According to rev-vdW-DF2//r²SCAN+rVV10, the reaction Hf(NMe2)4 → HfC8H24N4(H)* (in which the surface's O-H bond parts, with what it took from the surface in brackets; Hf(NMe2)4 = tetrakis(dimethylamido)hafnium) at a full inhibitor layer of p-toluidine (bound by toluidine + OH* → C7H8N* + H2O; 4.2 per nm²), less one molecule per cell, on a-HfO2 slab with 6.7 surface OH per nm² (lateral cell area: 1.19 nm²) (remark: not checked against measurements; one patch of a glass that a learned potential made) has a TS energy relative to separated reactants of -0.04 eV, an activation barrier from the adsorbed state of 0.70 eV and a reaction energy to the adsorbed products, relative to the separated reactants of -0.71 eV.

At the r²SCAN+rVV10 level, the reaction [C6H5N]H* + SiH3(NiPr2) → [C6H5N]SiH3* + HNiPr2 (SiH3(NiPr2) = (diisopropylamino)silane) at a full inhibitor layer of aniline (bound by aniline → C6H6N* + ½ H2; 2.7 per nm²) on bare W(110) surface (lateral cell area: 1.48 nm²) (remark: an unconfirmed saddle; other bonds change too) shows a shorter reacting H–N bond distance at the saddle point of 1.28 Å, a larger reactive H-N separation at the transition state of 1.38 Å, a shorter reacting Si–N bond distance at the saddle point of 1.78 Å and a larger reactive Si-N separation at the transition state of 1.94 Å.

According to rev-vdW-DF2//r²SCAN+rVV10, the reaction HfCl4 → HfCl3* + Cl* at a full inhibitor layer of aniline (bound by aniline → aniline*; 1.3 per nm²) on bare Ir(111) (1.59 nm² cell) (remark: not checked against measurements) has a TS energy relative to separated reactants of -2.02 eV, an activation barrier from the adsorbed state of 0.42 eV, an ETS(inhibited) − ETS(uninhibited), each at its best site of -0.71 eV and a reaction energy to the adsorbed products, relative to the separated reactants of -2.45 eV.

According to rev-vdW-DF2//r²SCAN+rVV10, the reaction Ru(tmm)(CO)3 → Ru(CO)3* + tmm* (Ru(tmm)(CO)3 = tricarbonyl(trimethylenemethane)ruthenium) at a full inhibitor layer of butanoic acid (bound by nPrCOOH → C4H7O2* + ½ H2; 6.1 per nm²), less one molecule per cell, on bare Cu(111) surface (lateral cell area: 1.48 nm²) (remark: not checked against measurements; an unconfirmed saddle; the inhibitors move aside, over an unknown barrier) has a TS energy relative to separated reactants of 2.19 eV, an activation barrier from the adsorbed state of 2.51 eV and an ETS(inhibited) − ETS(uninhibited), each at its best site of 2.19 eV.

According to transition-state theory on r²SCAN+rVV10, the reaction O-H* + HfCp2Cl2 → O-Hf(C5H5)2Cl* + HCl (HfCp2Cl2 = dichlorobis(cyclopentadienyl)hafnium) on OH-terminated disordered RuO2 layer on Ru(0001) at 3.8 OH/nm², modelling native ruthenium oxide (1.57 nm² supercell, gas pressure 10 Pa) (remark: this method missed its lab check on sticking probabilities; a lower path may exist; one patch of a glass that a learned potential made) has a log10 of the backward rate constant (s⁻¹) at 250 °C of 10.0 and a log10 γ (γ = reaction probability per collision) at 250 °C of 0.0.

According to transition-state theory on r²SCAN+rVV10, tricarbonyl(trimethylenemethane)ruthenium adsorbed on a full inhibitor layer of FC6H4NH2 (bound by FC6H4NH2 → C6H5NF* + ½ H2; 2.5 per nm²) on bare Ru(0001) (1.57 nm² cell, gas at 10 Pa) (remark: not checked against measurements; with estimated vibrations) has a common logarithm of the fraction of sites occupied by the intact molecule at equilibrium at 250 °C, disregarding reactions of -7.7.

At the transition-state theory on rev-vdW-DF2//r²SCAN+rVV10 level, the reaction Ru(cymene)(chd) → Ru(cymene)* + chd* (Ru(cymene)(chd) = (1,3-cyclohexadiene)(p-cymene)ruthenium) at a full inhibitor layer of acetic acid (bound by AcOH → C2H3O2* + ½ H2; 5.6 per nm²), less one molecule per cell, on bare TiN(100) surface (1.78 nm² supercell, gas pressure 10 Pa) (remark: not checked against measurements; from a constrained structure, not a true saddle; with estimated vibrations) shows a log k (base 10, k in s⁻¹) for the surface reaction from the adsorbed state at 250 °C of -40.0.

At the optB88-vdW//r²SCAN+rVV10 level, the reaction O-H* + Ru(tmm)(CO)3 → O-Ru(CO)3(tmm·H)* (Ru(tmm)(CO)3 = tricarbonyl(trimethylenemethane)ruthenium) at a full inhibitor layer of (tert-butyl)(dimethylamino)dimethylsilane (bound by SiMe2(tBu)(NMe2) + H* → SiC6H15* + C2H7N; 0.7 per nm²) on amorphous SiO2 with a methylated surface, used as a model of SiOCH, having 2.8 Si-CH3 and 1.4 OH per square nanometer (lateral cell area: 1.45 nm²) (remark: not checked against measurements; one patch of a glass that a learned potential made; the slab may have a lower form) shows a TS energy relative to separated reactants of 0.98 eV, an activation barrier from the adsorbed state of 1.75 eV, an ETS(inhibited) − ETS(uninhibited), each at its best site of 0.76 eV and a reaction energy to the adsorbed products, relative to the separated reactants of 0.06 eV.

At the ωB97M-V//r²SCAN+rVV10 level, the reaction [C8H17O3P]H* + HfCl4 → [C8H17O3P]HfCl3* + HCl at a full inhibitor layer of octylphosphonic acid (bound by OctPO3H2 + NH2* → PC8H18O3* + NH3; 4.3 per nm²) on amorphous Si3N4 with 4.3 NH2 and 4.3 NH per 100 Å² of surface (lateral cell area: 1.16 nm²) (remark: not checked against measurements; a chelated product may be lower; its edge-sharing tetrahedra may be unusually reactive; one patch of a glass that a learned potential made; the slab has a lower form) shows a ΔE, separated reactants → separated products of 0.16 eV.

According to RPBE//r²SCAN+rVV10, the reaction Ru(dmpd)2 → C14H21Ru* + H* (by C-H scission; Ru(dmpd)2 = bis(2,4-dimethylpentadienyl)ruthenium) on bare Pt(111) surface (lateral cell area: 1.07 nm²) (remark: r2SCAN+rVV10 missed its lab check on barriers; a higher saddle may lie on the way; its electronic state is in doubt) has a TS energy relative to separated reactants of 1.98 eV.

At the transition-state theory on optB88-vdW//r²SCAN+rVV10 level, MoCl5 adsorbed on a full inhibitor layer of ethanol (bound by EtOH + OH* → C2H5O* + H2O; 4.5 per nm²) on hydroxylated monoclinic ZrO2(-111), with 4.5 bridging OH per nm² (1.33 nm² cell, gas at 10 Pa) (remark: not checked against measurements; with estimated vibrations) shows a common logarithm of the fraction of sites occupied by the intact molecule at equilibrium at 400 °C, disregarding reactions of -7.7.

At the r²SCAN+rVV10 level, tetrakis(dimethylamido)hafnium adsorbed on a full inhibitor layer of 3-hexyne (bound by hexyne → C6H9* + ½ H2; 3.2 per nm²), less one molecule per cell, on bare cubic TaN(100), distorted (lateral cell area: 1.54 nm²) (remark: not checked against measurements; its electronic state is in doubt; the ideal slab's distortion is peculiar to this cell) shows an adsorption energy for molecular (undissociated) adsorption, negative if favourable of -1.11 eV.

At the r²SCAN+rVV10 level, MoCl5 adsorbed on a full inhibitor layer of trimethoxy(propyl)silane (bound by Si(nPr)(OMe)3 + H* → SiC5H13O2* + CH4O; 2.0 per nm²) on amorphous WO3 with an OH density of 4.1 nm⁻², as a model of native W oxide (lateral cell area: 1.46 nm²) (remark: not checked against measurements; one patch of a glass that a learned potential made) shows an adsorption energy for molecular (undissociated) adsorption, negative if favourable of -0.55 eV.

At the transition-state theory on r²SCAN+rVV10 level, the reaction Mo(NtBu)2(NMe2)* + H2 → MoH(NtBu)2* + HNMe2 on Cu2O(100) with 5.6 bridging OH per nm² (a model of copper's native oxide), carrying the product of O-H* + Mo(NtBu)2(NMe2)2 → O-Mo(NtBu)2(NMe2)* + HNMe2 (1.43 nm² cell, gas at 10 Pa) (remark: not checked against measurements) shows a kB T² d ln k_des/dT for the gaseous product at 250 °C of 0.87 eV, a log₁₀ of the Arrhenius prefactor for desorption of the gaseous reaction product, in s⁻¹, at 250 °C of 17.6 and a log10[k_des(product) (s⁻¹)] at 250 °C of 9.2.

At the transition-state theory on optB88-vdW//r²SCAN+rVV10 level, the reaction C7H18NO3Si* + H* → C7H19NO3Si at a full inhibitor layer of (3-aminopropyl)triethoxysilane (bound by APTES + H* → SiC7H18NO2* + C2H6O; 0.9 per nm²) on a-Al2O3 slab with 7.2 surface OH per nm² (lateral cell area: 1.11 nm²) (remark: r2SCAN+rVV10 missed its lab check on layers' densities and losses; one patch of a glass that a learned potential made; the slab has a lower form) shows an Arrhenius Ea of the forward reaction at 250 °C of 0.67 eV, a log10(kf/s⁻¹) at 250 °C of 6.7, a log10 of the backward rate constant (s⁻¹) at 250 °C of 10.8, a kB T² d ln k_des/dT for the gaseous product at 250 °C of 2.04 eV and a log10[k_des(product) (s⁻¹)] at 250 °C of 0.0.

At the transition-state theory on HSE06-D3(BJ)//r²SCAN+rVV10 level, the reaction Ge-H* + Si3H8 → Ge-SiH3* + SiH3(SiH3) on H/Si0.5Ge0.5(100)-(2×1) (two H per dimer, one on each atom) (1.22 nm² supercell, gas pressure 10 Pa) (remark: r2SCAN+rVV10 missed its lab check on sticking probabilities; one random arrangement of the alloy; with estimated vibrations) shows a log k (base 10, k in s⁻¹) for the surface reaction from the adsorbed state at 250 °C of -8.3.

According to transition-state theory on optB88-vdW//r²SCAN+rVV10, the reaction Ru(tmm)(CO)3 → Ru(tmm)(CO)2* + CO (Ru(tmm)(CO)3 = tricarbonyl(trimethylenemethane)ruthenium) at a full inhibitor layer of butylphosphonic acid (bound by BuPO3H2 + OH* → PC4H10O3* + H2O; 4.7 per nm²) on a-Ta2O5 slab with 4.7 surface OH per nm² (1.27 nm² supercell, gas pressure 10 Pa) (remark: not checked against measurements; a structure isn't fully relaxed; from a constrained structure, not a true saddle; one patch of a glass that a learned potential made; other bonds change too; the inhibitors move aside, over an unknown barrier; the slab has a lower form; with estimated vibrations) has a log k (base 10, k in s⁻¹) for the surface reaction from the adsorbed state at 250 °C of -81.4.

At the transition-state theory on optB88-vdW//r²SCAN+rVV10 level, the reaction MoOF3* + H2 → MoHOF2* + HF on model native oxide of Mo (amorphous MoO3, 4.1 OH per nm²) bearing O-MoOF3* from O-H* + MoOF4 → O-MoOF3* + HF (1.46 nm² supercell, gas pressure 10 Pa) (remark: not checked against measurements; from a constrained structure, not a true saddle; one patch of a glass that a learned potential made; the precursor's own reaction is doubtful; with estimated vibrations) shows a log10 of the net rate per site in s⁻¹ at 150 °C, for this reaction in the absence of competing ones of -12.9, a log10 of the net rate per site in s⁻¹ at 250 °C, for this reaction in the absence of competing ones of -9.7, a log10 of the net rate per site in s⁻¹ at 350 °C, for this reaction in the absence of competing ones of -7.5 and a log10 of the net rate per site in s⁻¹ at 450 °C, for this reaction in the absence of competing ones of -5.9.

At the transition-state theory on optB88-vdW//r²SCAN+rVV10 level, the reaction Mo(C6H6)2 → Mo(C6H6)* + C6H6 on OH-terminated wz-CoO(0001), 5.7 bridge-bonded OH per nm², a model for cobalt's native oxide (1.40 nm² supercell, gas pressure 10 Pa) (remark: r2SCAN+rVV10 missed its lab check on sticking probabilities; a lower path may exist; a structure isn't fully relaxed; this method nearly closes the oxide's gap) shows a log10 γ (γ = reaction probability per collision) at 250 °C of -3.7.

According to transition-state theory on optB88-vdW//r²SCAN+rVV10, the reaction MoF6 → MoF5* + F* on Mo(110) surface covered by half a monolayer of oxygen on triply coordinated sites in a (2×1) pattern (1.12 nm² supercell, gas pressure 10 Pa) (remark: r2SCAN+rVV10 missed its lab check on sticking probabilities; from a constrained structure, not a true saddle; includes a rearrangement of the surface; its electronic state is in doubt; the product can fall back, so it assumes a further step that takes 1 s; with estimated vibrations) has a log10 of the net rate per site in s⁻¹ at 150 °C, for this reaction in the absence of competing ones of 3.9, a log10 of the net rate per site in s⁻¹ at 250 °C, for this reaction in the absence of competing ones of 3.3, a log10 of the net rate per site in s⁻¹ at 350 °C, for this reaction in the absence of competing ones of 2.9 and a log10 of the net rate per site in s⁻¹ at 450 °C, for this reaction in the absence of competing ones of 1.9.

According to transition-state theory on ωB97M-V//r²SCAN+rVV10, the reaction Si-H* + MoO2(acac)2 → Si-MoO2(acac)* + Hacac (MoO2(acac)2 = bis(acetylacetonato)dioxomolybdenum) on silicon (100) surface, 2×1 dimer reconstruction, with one hydrogen atom on each dimer atom (2.36 nm² supercell, gas pressure 10 Pa) (remark: r2SCAN+rVV10 missed its lab check on sticking probabilities; with estimated vibrations) has a log10 of the net rate per site in s⁻¹ at 150 °C, for this reaction in the absence of competing ones of -20.0, a log10 of the net rate per site in s⁻¹ at 250 °C, for this reaction in the absence of competing ones of -16.7, a log10 of the net rate per site in s⁻¹ at 350 °C, for this reaction in the absence of competing ones of -14.4 and a log10 of the net rate per site in s⁻¹ at 450 °C, for this reaction in the absence of competing ones of -12.7.